Relaxed structures from a DFT study of B on Si's site next to N on O's site in SiO2 (P3221)

They can include metastable forms and reference structures, such as a clean host or a free molecule. Learned potentials proposed many of the starting structures, and made any amorphous part.

A periodic cell (BNO95Si47, charge +1, net moment 1 μB), relaxed in HSE06:
144
Lattice="-12.4556 4.3147 0 -2.4911 -12.9442 0 7.4733 4.3147 10.9336" pbc="T T T"
Si -6.127 -10.662 0.019
Si -8.684 -6.394 0.021
Si -6.228 -2.128 0.04
Si -1.184 -2.081 0.003
Si -8.664 2.274 0.078
O -2.283 -6.169 0.608
O -4.68 -10.417 0.669
O -7.264 -6.115 0.733
O -12.233 -6.026 0.698
O -4.785 -1.853 0.698
O -9.732 -1.823 0.72
O -12.219 2.525 0.704
O -7.211 2.552 0.711
O -2.209 -11.199 1.099
O -4.766 -6.857 1.111
O -9.764 -6.809 1.142
O -2.269 -2.576 1.095
O -12.237 -2.505 1.098
O -4.709 1.87 1.145
O -7.279 -2.603 1.177
O -9.708 1.825 1.215
Si -3.634 -10.922 1.785
Si -6.179 -6.586 1.833
Si -1.227 -6.562 1.752
Si -11.195 -6.538 1.829
Si -3.689 -2.273 1.805
Si -11.168 2.081 1.84
Si -6.147 2.1 1.837
Si -8.699 -2.258 1.875
O -1.682 0.666 2.446
O -11.713 -7.91 2.493
O -6.668 -7.943 2.541
O -1.689 -7.902 2.521
O 0.793 -3.611 2.51
O -6.634 0.721 2.498
O -4.181 -3.607 2.558
O -9.274 -3.523 2.694
O -1.148 -5.356 2.822
O -3.484 -9.795 2.929
O -8.526 -1.052 2.924
O -3.555 -1.093 2.895
O -5.999 -5.454 2.972
O -11.06 -5.419 2.99
O 1.376 -1.089 2.968
O -6.052 3.231 2.98
Si -2.559 -8.687 3.619
Si -0.217 -4.276 3.559
Si -7.538 0.009 3.62
Si -2.626 0.029 3.58
Si -10.101 4.315 3.638
Si -7.6 -8.609 3.675
Si -5.065 -4.347 3.671
Si -10.174 -4.323 3.761
O -1.13 -3.179 4.289
O -3.55 1.151 4.273
O -3.549 -7.661 4.397
O -8.531 -7.497 4.379
O -8.46 1.064 4.407
O 1.435 1.076 4.401
O 1.231 -7.635 4.532
O -6.012 -3.338 4.485
O -6.539 -0.746 4.636
O -1.578 -9.322 4.727
O -4.016 -5.062 4.701
O 0.692 -5.031 4.679
O -1.679 -0.629 4.704
O -9.123 3.603 4.702
O -4.164 3.655 4.792
O -9.196 -5.004 4.852
Si -3.583 -6.426 5.395
Si -1.32 -2.026 5.405
Si -3.703 2.253 5.442
Si -8.623 -6.363 5.521
Si 0.917 -6.384 5.475
Si -6.378 -2.112 5.468
Si -8.698 2.252 5.467
Si 1.344 2.26 5.481
O -1.84 -6.163 5.632
O -7.134 -6.143 6.143
O -7.806 -2.417 6.176
O 0.038 -1.823 6.239
O -2.291 2.488 6.185
O 2.779 2.516 6.172
N -0.782 -6.533 6.333
O -2.552 -2.472 6.342
O -7.337 2.553 6.268
O 2.579 -2.529 6.473
O -5.181 -1.92 6.523
O -4.815 1.75 6.494
O 2.013 -6.252 6.629
O 0.249 1.874 6.597
O -4.531 -6.723 6.656
O -7.169 6.122 6.677
Si -6.051 -6.54 7.282
Si -3.815 -2.25 7.313
Si 1.2 -2.265 7.26
Si -8.959 -2.245 7.283
Si -6.183 2.072 7.285
Si -1.189 2.091 7.29
Si 3.823 2.054 7.319
B -1.137 -6.672 7.83
O 0.726 -3.641 7.973
O -6.661 0.728 8.031
O -1.619 0.736 8.04
O 3.286 0.707 8.017
O -4.02 5.043 8.006
O 3.343 -7.947 8.08
O -1.679 -7.842 8.142
O -4.001 -3.644 8.103
O 3.863 -5.365 8.287
O -3.534 -1.049 8.342
O -5.934 3.256 8.349
O -5.976 -5.356 8.367
O 1.404 -1.112 8.365
O 3.903 3.238 8.417
O -1.07 3.298 8.363
O -0.969 -5.589 8.58
Si -5.043 -4.299 9.144
Si -7.652 0.003 9.071
Si -2.591 0.008 9.101
Si 2.326 -0.011 9.099
Si -5.011 4.345 9.084
Si 2.362 -8.639 9.16
Si -0.089 -4.333 9.17
Si -0.17 4.317 9.208
O 1.415 -7.514 9.832
O -5.986 -3.164 9.776
O 3.826 -3.232 9.76
O -3.537 1.095 9.819
O 1.365 1.064 9.822
O -5.972 5.439 9.781
O -1.075 -3.283 9.874
O -1.102 5.415 9.904
O 0.916 -4.965 10.244
O -6.761 -0.714 10.208
O -1.68 -0.74 10.2
O 3.248 -0.712 10.219
O -4.115 3.633 10.22
O -4.194 -5.009 10.307
O 0.742 3.564 10.289
O 5.762 3.606 10.281
Si 3.738 -2.088 10.891
Si -6.167 -2.034 10.91
Si -3.675 2.256 10.927

A periodic cell (BNO95Si47, net moment 2 μB), relaxed in HSE06:
144
Lattice="-12.4556 4.3147 0 -2.4911 -12.9442 0 7.4733 4.3147 10.9336" pbc="T T T"
Si -3.665 -6.429 0.01
Si -6.17 -2.066 0.002
Si -1.185 -2.05 0.006
O -12.335 -6.169 0.639
O -4.804 -10.401 0.719
O -7.288 -6.137 0.718
O -9.725 -1.783 0.697
O -4.753 -1.765 0.708
O -12.23 2.536 0.734
O -7.256 2.544 0.716
O -2.279 -6.101 0.76
N -2.241 -11.074 0.911
O -4.781 -6.862 1.093
O -9.809 -6.821 1.072
O -12.222 -2.485 1.106
O -7.24 -2.519 1.119
O -2.263 -2.521 1.107
O -9.735 1.798 1.114
O -4.779 1.78 1.101
Si -11.255 -6.556 1.747
Si -3.761 -10.857 1.835
Si -6.195 -6.588 1.811
Si -1.176 -6.554 1.839
Si -8.669 -2.264 1.818
Si -3.684 -2.255 1.81
Si -11.147 2.064 1.835
Si -6.195 2.055 1.824
O -6.661 -7.951 2.535
O -11.658 -7.909 2.538
O -9.164 -3.63 2.508
O -4.177 -3.62 2.499
O 0.833 -3.614 2.543
O -6.679 0.687 2.518
O -1.652 0.697 2.522
O -1.639 -7.912 2.572
O -11.101 -5.369 2.847
O -3.482 -9.722 2.915
O -6.042 -5.425 2.917
O -8.538 -1.118 2.945
O -3.532 -1.102 2.93
O -1.038 -5.403 2.957
O 1.447 -1.095 2.954
O -6.035 3.195 2.953
Si -10.13 -4.327 3.598
Si -5.1 -4.324 3.617
Si -7.598 -0.015 3.645
Si -2.602 -0.008 3.646
Si -7.591 -8.643 3.655
Si -2.574 -8.612 3.672
Si -0.097 -4.308 3.662
Si -10.057 4.312 3.662
O -11.022 -3.206 4.342
O -6.032 -3.225 4.332
O -3.533 1.106 4.331
O -8.522 -7.552 4.376
O -3.559 -7.558 4.38
O -1.046 -3.208 4.357
O -8.531 1.084 4.361
O 1.446 1.082 4.386
O -9.213 -5.056 4.709
O -4.145 -5.017 4.715
O -6.649 -0.707 4.749
O -1.66 -9.337 4.777
O 0.837 -5 4.779
O -1.658 -0.688 4.753
O -9.107 3.608 4.762
O -4.156 3.608 4.763
Si -8.676 -6.371 5.462
Si -3.689 -6.364 5.466
Si 1.313 -6.375 5.472
Si -6.168 -2.074 5.453
Si -1.185 -2.053 5.47
Si -8.652 2.237 5.482
Si -3.675 2.246 5.469
Si 1.317 2.248 5.492
O -7.261 -6.054 6.167
O -2.258 -6.116 6.158
O -9.728 -1.803 6.197
O -4.748 -1.806 6.16
O 0.236 -1.782 6.171
O -7.236 2.453 6.215
O -2.242 2.509 6.154
O 2.739 2.521 6.193
O -4.769 -6.767 6.589
O 0.232 -6.838 6.579
O -7.24 -2.552 6.555
O -2.258 -2.506 6.581
O 2.716 -2.522 6.584
O -4.733 1.77 6.585
O 0.247 1.803 6.61
O -7.231 6.107 6.599
Si -1.193 -6.573 7.278
Si -6.192 -6.492 7.299
Si -8.641 -2.273 7.296
Si 1.296 -2.256 7.288
Si -3.683 -2.247 7.29
Si -6.145 2.023 7.326
Si 3.804 2.048 7.308
Si -1.188 2.067 7.292
O 3.314 -7.954 7.992
O -1.675 -7.934 7.991
O -4.148 -3.606 8.009
O 0.803 -3.618 7.991
O -1.669 0.708 7.999
O 3.316 0.682 8.002
O -4.169 5.076 7.998
O -6.576 0.669 8.081
O -1.072 -5.412 8.39
O 3.996 -5.449 8.418
O -6.067 -5.332 8.412
O -3.552 -1.071 8.382
O 1.424 -1.1 8.402
O -6.001 3.225 8.394
O -1.079 3.239 8.393
O 3.938 3.196 8.434
Si 2.384 -8.632 9.116
Si -0.147 -4.303 9.098
Si -5.115 -4.241 9.143
Si -2.617 0.017 9.106
Si 2.39 -0.03 9.115
Si -5.084 4.342 9.102
Si -0.123 4.32 9.107
Si -7.485 -0.097 9.184
O 1.441 -7.521 9.808
O -1.087 -3.204 9.799
O -6.005 -3.111 9.836
O -3.55 1.126 9.807
O -6.034 5.429 9.821
O -1.043 5.427 9.825
O 4.015 -3.323 9.904
O 1.472 1.065 9.856
O -4.188 -4.998 10.231
O 0.779 -5.004 10.221
O 3.338 -0.776 10.182
O -1.682 -0.679 10.219
O 0.812 3.594 10.201
O -4.143 3.652 10.216
O -6.562 -0.821 10.28
O 5.807 3.642 10.252
B -6.025 -2.053 10.783
Si 1.253 -6.37 10.914
Si -1.235 -2.055 10.925
Si -3.676 2.282 10.924
Si -1.2 6.591 10.931

A periodic cell (BNO95Si47, charge -1, net moment 1 μB), relaxed in HSE06:
144
Lattice="-12.4556 4.3147 0 -2.4911 -12.9442 0 7.4733 4.3147 10.9336" pbc="T T T"
Si -6.153 -10.69 0.006
Si -8.704 -6.385 0.008
Si -6.168 -2.068 0.002
Si -1.181 -2.054 0.006
Si -8.669 2.293 0.005
O -12.26 -6.143 0.549
O -4.732 -10.446 0.699
O -7.272 -6.129 0.71
O -2.273 -6.102 0.749
O -9.723 -1.778 0.692
O -4.754 -1.771 0.712
O -12.22 2.503 0.724
O -7.241 2.549 0.714
N -2.054 -11.195 1.107
O -4.77 -6.858 1.09
O -9.779 -6.822 1.113
O -12.216 -2.472 1.117
O -7.241 -2.528 1.114
O -2.262 -2.516 1.11
O -9.721 1.799 1.127
O -4.752 1.8 1.11
Si -11.27 -6.544 1.715
Si -3.582 -10.908 1.759
Si -6.184 -6.587 1.805
Si -1.18 -6.557 1.84
Si -8.669 -2.261 1.813
Si -3.68 -2.246 1.818
Si -11.14 2.064 1.838
Si -6.172 2.064 1.818
O -11.663 -7.892 2.529
O -6.659 -7.943 2.532
O -9.164 -3.622 2.509
O -4.168 -3.617 2.504
O 0.842 -3.621 2.544
O -6.665 0.694 2.511
O -1.664 0.699 2.501
O -1.64 -7.903 2.581
O -11.107 -5.364 2.838
O -3.488 -9.742 2.895
O -6.034 -5.423 2.912
O -1.048 -5.391 2.948
O -8.531 -1.106 2.929
O -3.538 -1.097 2.936
O 1.449 -1.115 2.969
O -6.029 3.199 2.956
Si -2.589 -8.647 3.646
Si -10.137 -4.331 3.589
Si -5.09 -4.328 3.618
Si -7.589 -0.006 3.633
Si -2.589 0.016 3.619
Si -10.067 4.326 3.64
Si -7.58 -8.641 3.655
Si -0.102 -4.304 3.657
O -11.02 -3.206 4.339
O -6.026 -3.235 4.335
O -3.541 1.102 4.336
O -3.555 -7.579 4.384
O -8.507 -7.55 4.383
O -1.045 -3.202 4.354
O -8.523 1.086 4.353
O 1.446 1.06 4.421
O -9.213 -5.056 4.699
O -4.138 -5.033 4.71
O -6.649 -0.714 4.734
O -9.094 3.617 4.73
O -1.658 -9.342 4.767
O 0.822 -5.005 4.777
O -1.678 -0.686 4.754
O -4.145 3.613 4.764
Si -6.179 -2.079 5.45
Si -8.674 -6.365 5.461
Si -3.689 -6.385 5.462
Si 1.306 -6.379 5.469
Si -1.215 -2.05 5.47
Si -3.678 2.242 5.465
Si -8.66 2.25 5.463
Si 1.313 2.251 5.491
O -2.269 -6.121 6.175
O -7.266 -6.042 6.176
O -9.741 -1.797 6.198
O -4.77 -1.806 6.169
O 0.192 -1.783 6.201
O -7.256 2.459 6.221
O -2.255 2.501 6.174
O 2.733 2.532 6.199
O -7.264 -2.559 6.535
O 2.685 -2.509 6.545
O -4.78 -6.774 6.582
O 0.223 -6.849 6.57
O -2.295 -2.533 6.563
O -4.751 1.778 6.573
O 0.246 1.822 6.623
O -7.235 6.113 6.593
Si -1.191 -6.575 7.286
Si -6.194 -6.485 7.307
Si -8.651 -2.263 7.3
Si 1.283 -2.254 7.286
Si -3.706 -2.249 7.299
Si -6.161 2.015 7.325
Si -1.189 2.074 7.304
Si 3.802 2.055 7.306
O -1.67 -7.935 8.003
O 3.3 -7.947 7.988
O 0.814 -3.616 8.005
O -1.647 0.718 8.031
O 3.32 0.685 8
O -4.18 5.079 7.996
O -4.188 -3.578 8.051
O -6.583 0.665 8.075
O -1.047 -5.417 8.397
O 3.99 -5.432 8.403
O -6.065 -5.338 8.424
O 1.433 -1.097 8.398
O -3.54 -1.048 8.354
O -6.009 3.223 8.389
O 3.938 3.197 8.435
O -1.087 3.255 8.399
Si 2.384 -8.629 9.122
Si -0.118 -4.318 9.119
Si -2.613 0.013 9.115
Si 2.396 -0.027 9.114
Si -5.092 4.338 9.099
Si -0.125 4.328 9.117
Si -5.163 -4.214 9.191
Si -7.47 -0.114 9.207
O 1.432 -7.536 9.82
O -1.068 -3.229 9.825
O -3.543 1.123 9.816
O 1.474 1.07 9.848
O -6.045 5.415 9.825
O -1.038 5.438 9.835
O 4.012 -3.303 9.873
O -6.088 -3.139 9.889
O -4.193 -4.989 10.242
O 0.822 -5.015 10.227
O 3.338 -0.766 10.189
O -1.683 -0.703 10.218
O -4.143 3.646 10.207
O 0.806 3.594 10.21
O 5.813 3.627 10.239
O -6.57 -0.822 10.288
B -6.122 -2.081 10.912
Si 3.815 -2.119 10.931
Si -3.678 2.281 10.925

A periodic cell (BNO95Si47, charge +1, net moment 1 μB), relaxed in DD-r2SCAN (41.7% exact exchange):
144
Lattice="-12.2604 4.2471 0 -2.4521 -12.7414 0 7.3562 4.2471 10.7833" pbc="T T T"
Si -6.006 -10.474 0.006
Si -8.517 -6.272 0.027
Si -6.098 -2.076 0.048
Si -10.938 -1.996 0.005
Si -1.132 -2.027 0.009
Si -8.504 2.264 0.083
O -4.554 -10.25 0.621
O -2.177 -6.07 0.565
O -11.978 -5.954 0.653
O -7.081 -6.029 0.686
O -9.507 -1.781 0.68
O -4.642 -1.822 0.654
O -11.957 2.5 0.655
O -7.041 2.531 0.66
O -2.122 -11.022 1.114
O -4.619 -6.749 1.142
O -11.974 -2.456 1.137
O -2.161 -2.541 1.127
O -4.581 1.831 1.148
O -9.544 -6.709 1.172
O -7.098 -2.566 1.208
O -9.492 1.792 1.244
Si -1.176 -6.484 1.733
Si -3.556 -10.767 1.759
Si -10.991 -6.471 1.808
Si -6.048 -6.508 1.813
Si -3.596 -2.263 1.784
Si -10.964 2.031 1.816
Si -6.024 2.047 1.8
Si -8.53 -2.246 1.857
O -11.524 -7.84 2.434
O -1.657 -7.831 2.448
O 0.759 -3.59 2.424
O -1.668 0.623 2.378
O -6.553 0.67 2.4
O -6.562 -7.865 2.475
O -4.117 -3.603 2.477
O -9.143 -3.519 2.607
O -1.149 -5.316 2.831
O -3.446 -9.672 2.924
O -8.398 -1.086 2.946
O -3.505 -1.12 2.901
O -10.909 -5.381 2.983
O -5.92 -5.406 2.971
O 1.346 -1.113 2.971
O -5.96 3.134 2.971
Si -0.235 -4.199 3.504
Si -2.598 0.033 3.533
Si -7.49 -8.479 3.626
Si -2.541 -8.538 3.571
Si -5.008 -4.267 3.616
Si -7.438 0.031 3.563
Si -9.962 4.254 3.597
Si -10.034 -4.261 3.704
O -1.131 -3.077 4.187
O -3.511 1.173 4.18
O -3.505 -7.46 4.275
O -8.407 -7.343 4.279
O -5.949 -3.205 4.34
O -8.356 1.122 4.277
O 1.39 1.126 4.281
O 1.192 -7.477 4.426
O 0.673 -4.893 4.647
O -6.444 -0.638 4.622
O -1.594 -9.119 4.723
O -3.992 -4.913 4.699
O -1.663 -0.567 4.683
O -9.017 3.608 4.714
O -9.069 -4.89 4.817
O -4.113 3.633 4.77
Si -3.519 -6.283 5.326
Si -1.256 -1.961 5.333
Si 0.907 -6.256 5.392
Si -8.474 -6.245 5.441
Si -6.256 -2.028 5.38
Si -8.533 2.249 5.397
Si -3.615 2.238 5.372
Si 1.334 2.254 5.407
O -1.823 -6.01 5.586
O -6.988 -6.039 6.036
O -7.645 -2.354 6.119
O 0.139 -1.784 6.082
O -7.138 2.514 6.123
O -2.185 2.455 6.056
O 2.78 2.484 6.056
N -0.77 -6.421 6.249
O -2.409 -2.424 6.336
O -5.023 -1.889 6.378
O 1.992 -6.168 6.537
O 2.628 -2.506 6.452
O -4.661 1.716 6.464
O -4.432 -6.638 6.583
O 0.302 1.826 6.551
O -7.019 6.011 6.604
Si -5.946 -6.472 7.182
Si 1.218 -2.258 7.161
Si -8.809 -2.241 7.198
Si -3.719 -2.245 7.227
Si -6.057 2.008 7.188
Si -1.147 2.025 7.193
Si 3.777 1.99 7.214
B -1.129 -6.595 7.732
O 0.687 -3.628 7.812
O 3.29 -7.893 7.932
O 3.213 0.645 7.862
O -6.584 0.661 7.865
O -1.621 0.667 7.883
O -3.98 4.905 7.85
O -1.658 -7.768 8.008
O -3.957 -3.65 7.953
O 3.78 -5.341 8.25
O -5.9 -5.337 8.302
O -3.5 -1.094 8.309
O 1.365 -1.146 8.301
O -5.864 3.146 8.294
O 3.829 3.131 8.342
O -1.068 3.189 8.299
O -0.987 -5.529 8.495
Si 2.313 -8.519 9.038
Si -0.113 -4.265 9.035
Si -4.987 -4.244 9.022
Si -7.545 -0.003 8.955
Si -2.566 0.003 8.992
Si 2.274 -0.018 8.98
Si -4.951 4.268 8.965
Si -0.185 4.241 9.094
O 1.389 -7.358 9.646
O -5.912 -3.079 9.595
O 3.762 -3.143 9.6
O -5.888 5.391 9.615
O -1.076 -3.187 9.699
O -3.488 1.123 9.66
O 1.334 1.082 9.661
O -1.097 5.369 9.739
O 0.886 -4.849 10.124
O -6.644 -0.656 10.107
O -1.652 -0.676 10.116
O 3.196 -0.661 10.118
O -4.056 3.622 10.124
O -4.15 -4.887 10.216
O 0.722 3.544 10.199
O 5.656 3.584 10.19
Si 3.714 -2.032 10.748
Si -6.044 -1.986 10.756

A periodic cell (BNO95Si47, net moment 2 μB), relaxed in DD-r2SCAN (41.7% exact exchange):
144
Lattice="-12.2604 4.2471 0 -2.4521 -12.7414 0 7.3562 4.2471 10.7833" pbc="T T T"
Si -3.586 -6.301 0.013
Si -6.059 -2.009 0.002
Si -1.156 -1.991 0.013
O -12.06 -6.057 0.564
O -4.678 -10.234 0.672
O -7.109 -6.032 0.66
O -2.182 -5.995 0.709
O -9.522 -1.75 0.652
O -4.627 -1.742 0.66
O -11.989 2.507 0.686
O -7.091 2.5 0.667
N -2.158 -10.913 0.955
O -4.644 -6.754 1.128
O -9.588 -6.711 1.107
O -11.974 -2.457 1.138
O -7.077 -2.479 1.144
O -2.175 -2.475 1.146
O -9.534 1.769 1.137
O -4.652 1.753 1.123
Si -11.053 -6.469 1.714
Si -3.706 -10.711 1.823
Si -6.078 -6.506 1.786
Si -1.139 -6.48 1.817
Si -8.517 -2.247 1.795
Si -3.615 -2.245 1.792
Si -10.959 2.01 1.81
Si -6.081 1.999 1.799
O -11.507 -7.824 2.446
O -9.04 -3.61 2.439
O -4.133 -3.613 2.427
O -6.589 0.632 2.448
O -6.58 -7.869 2.454
O -1.648 -7.837 2.491
O 0.793 -3.599 2.466
O -1.67 0.641 2.457
O -10.951 -5.325 2.846
O -3.467 -9.613 2.932
O -5.974 -5.383 2.922
O -8.428 -1.135 2.944
O -3.519 -1.131 2.94
O -5.965 3.104 2.95
O -1.04 -5.37 2.965
O 1.399 -1.118 2.952
Si -7.497 -8.506 3.601
Si -2.567 -8.474 3.626
Si -9.996 -4.256 3.551
Si -5.05 -4.255 3.571
Si -0.119 -4.242 3.613
Si -7.502 -0.01 3.597
Si -2.602 -0.013 3.606
Si -9.925 4.25 3.605
O -10.874 -3.112 4.247
O -5.966 -3.126 4.229
O -3.514 1.126 4.246
O -8.412 -7.39 4.273
O -3.531 -7.389 4.284
O -1.054 -3.121 4.261
O -8.418 1.117 4.259
O 1.398 1.117 4.273
O -9.09 -4.931 4.687
O -4.111 -4.888 4.701
O -6.568 -0.649 4.729
O -1.662 -0.639 4.73
O -8.984 3.605 4.729
O -4.107 3.598 4.731
O -1.658 -9.14 4.754
O 0.812 -4.874 4.751
Si -8.526 -6.248 5.388
Si -3.621 -6.236 5.398
Si 1.31 -6.249 5.399
Si -6.055 -2.016 5.378
Si -1.152 -2 5.397
Si -8.499 2.234 5.402
Si -3.602 2.241 5.397
Si 1.31 2.239 5.413
O -7.099 -5.959 6.05
O -2.177 -6.012 6.041
O -4.618 -1.777 6.034
O 0.284 -1.75 6.044
O -2.154 2.475 6.029
O -9.523 -1.774 6.078
O -7.07 2.431 6.085
O 2.744 2.481 6.066
O -4.648 -6.665 6.545
O 0.276 -6.727 6.526
O -7.071 -2.514 6.507
O -2.168 -2.473 6.534
O 2.726 -2.477 6.529
O -4.606 1.759 6.542
O -7.07 6.008 6.544
O 0.292 1.768 6.551
Si -1.161 -6.49 7.181
Si -6.083 -6.414 7.205
Si -8.487 -2.262 7.2
Si -3.608 -2.237 7.19
Si 1.291 -2.243 7.185
Si -6.037 1.977 7.224
Si -1.153 2.009 7.189
Si 3.758 1.994 7.206
O -1.671 -7.851 7.843
O -9.015 -3.627 7.847
O 0.768 -3.603 7.837
O -1.668 0.652 7.845
O -4.104 -3.595 7.858
O -6.498 0.617 7.917
O 3.24 0.63 7.854
O -4.129 4.955 7.859
O -1.08 -5.367 8.317
O 3.912 -5.408 8.347
O -5.999 -5.287 8.339
O -3.521 -1.097 8.307
O 1.378 -1.126 8.326
O -5.943 3.137 8.325
O -1.08 3.141 8.316
O 3.85 3.109 8.351
Si 2.32 -8.496 8.99
Si -5.056 -4.174 9.016
Si -0.169 -4.232 8.971
Si -2.602 0.017 8.981
Si 2.325 -0.028 8.991
Si -5.037 4.274 8.986
Si -0.146 4.252 8.982
Si -7.383 -0.095 9.057
O 1.393 -7.359 9.631
O -1.09 -3.108 9.626
O -3.516 1.151 9.635
O 3.938 -3.228 9.73
O -5.927 -3.018 9.661
O 1.418 1.092 9.677
O -5.97 5.386 9.657
O -1.055 5.38 9.65
O -4.137 -4.876 10.13
O 0.749 -4.878 10.117
O 3.261 -0.716 10.087
O -1.674 -0.623 10.116
O -4.107 3.635 10.122
O 0.781 3.587 10.104
O -6.461 -0.761 10.169
O 5.687 3.628 10.152
B -5.891 -1.979 10.612
Si 1.249 -6.243 10.762
Si -1.191 -1.995 10.775
Si -3.604 2.267 10.778
Si -1.167 6.509 10.78

A periodic cell (BNO95Si47, charge -1, net moment 1 μB), relaxed in DD-r2SCAN (41.7% exact exchange):
144
Lattice="-12.2604 4.2471 0 -2.4521 -12.7414 0 7.3562 4.2471 10.7833" pbc="T T T"
Si -6.045 -10.5 0.006
Si -8.549 -6.256 0.007
Si -3.579 -6.305 0.001
Si -6.054 -2.011 0.005
Si -1.147 -1.999 0.011
Si -8.518 2.277 0.005
O -12.017 -6.051 0.504
O -9.515 -1.746 0.648
O -4.614 -10.276 0.655
O -7.102 -6.031 0.658
O -2.177 -5.998 0.702
O -4.625 -1.745 0.665
O -11.976 2.467 0.677
O -7.078 2.507 0.666
N -1.98 -11.032 1.126
O -9.574 -6.704 1.137
O -4.638 -6.749 1.121
O -7.074 -2.487 1.143
O -2.172 -2.479 1.143
O -11.966 -2.438 1.146
O -9.518 1.767 1.149
O -4.629 1.764 1.133
Si -3.518 -10.762 1.738
Si -11.075 -6.462 1.691
Si -6.069 -6.507 1.78
Si -1.14 -6.479 1.818
Si -8.515 -2.248 1.792
Si -3.606 -2.235 1.798
Si -10.949 2.01 1.814
Si -6.061 2.006 1.795
O -9.04 -3.607 2.438
O -4.124 -3.604 2.434
O -6.581 0.64 2.443
O -1.664 0.643 2.428
O -6.576 -7.863 2.456
O -11.484 -7.816 2.459
O -1.636 -7.824 2.505
O -11.451 0.643 2.475
O -10.963 -5.317 2.838
O -3.457 -9.634 2.895
O -5.966 -5.38 2.914
O -8.421 -1.13 2.934
O -3.51 -1.122 2.939
O -1.047 -5.353 2.954
O 1.409 -1.134 2.964
O -5.958 3.107 2.953
Si -10.005 -4.26 3.542
Si -7.486 -8.505 3.603
Si -2.576 -8.511 3.598
Si -5.039 -4.259 3.571
Si -0.122 -4.236 3.612
Si -7.496 -0.006 3.588
Si -2.576 0.014 3.572
Si -9.928 4.261 3.59
O -10.871 -3.109 4.243
O -5.962 -3.139 4.234
O -3.509 1.126 4.243
O -8.398 -7.389 4.281
O -3.527 -7.415 4.283
O -1.053 -3.113 4.259
O -8.415 1.112 4.257
O 1.404 1.092 4.318
O -1.658 -9.148 4.746
O -9.093 -4.932 4.678
O -4.101 -4.907 4.692
O -6.567 -0.657 4.716
O -1.671 -0.633 4.727
O -8.974 3.604 4.712
O -4.102 3.6 4.736
O 0.795 -4.879 4.756
Si -3.62 -6.261 5.39
Si 1.304 -6.253 5.398
Si -8.525 -6.243 5.387
Si -6.065 -2.022 5.377
Si -1.177 -1.995 5.397
Si -8.507 2.238 5.394
Si -3.601 2.234 5.392
Si 1.308 2.242 5.417
O -4.637 -1.779 6.04
O -2.162 2.472 6.046
O -2.185 -6.024 6.052
O -7.103 -5.945 6.058
O -9.534 -1.769 6.08
O 0.248 -1.753 6.073
O -7.085 2.419 6.097
O 2.742 2.499 6.076
O -4.657 -6.672 6.535
O 0.27 -6.74 6.521
O -7.091 -2.521 6.493
O -2.202 -2.492 6.52
O 2.7 -2.474 6.505
O -4.616 1.754 6.529
O -7.073 6.013 6.541
O 0.295 1.789 6.571
Si -1.159 -6.496 7.187
Si -6.084 -6.407 7.211
Si -8.495 -2.254 7.207
Si -3.631 -2.237 7.2
Si 1.28 -2.244 7.189
Si -6.043 1.958 7.228
Si -1.153 2.017 7.201
Si 3.757 2.001 7.206
O 3.232 -7.869 7.844
O -1.667 -7.856 7.854
O -4.146 -3.568 7.9
O 0.775 -3.604 7.855
O -6.492 0.603 7.927
O 3.242 0.633 7.85
O -1.65 0.66 7.869
O -4.137 4.956 7.852
O -1.06 -5.375 8.324
O 3.906 -5.393 8.337
O -3.514 -1.075 8.285
O 1.385 -1.126 8.327
O -5.938 3.128 8.321
O -1.09 3.155 8.326
O -5.996 -5.296 8.351
O 3.853 3.106 8.359
Si 2.323 -8.495 8.999
Si -0.146 -4.25 8.995
Si -2.598 0.014 8.989
Si 2.332 -0.026 8.991
Si -5.038 4.269 8.98
Si -0.147 4.258 8.993
Si -5.105 -4.148 9.066
Si -7.37 -0.113 9.088
O 1.387 -7.375 9.646
O -3.507 1.152 9.643
O 3.935 -3.208 9.7
O -1.079 -3.135 9.653
O -6.014 -3.049 9.719
O 1.423 1.096 9.675
O -5.977 5.371 9.657
O -1.048 5.391 9.659
O -4.144 -4.87 10.142
O 0.783 -4.894 10.127
O 3.266 -0.706 10.091
O -1.669 -0.642 10.113
O -4.099 3.634 10.113
O 0.777 3.584 10.113
O 5.698 3.612 10.142
O -6.483 -0.764 10.201
B -6.008 -2.027 10.765
Si -3.601 2.27 10.779
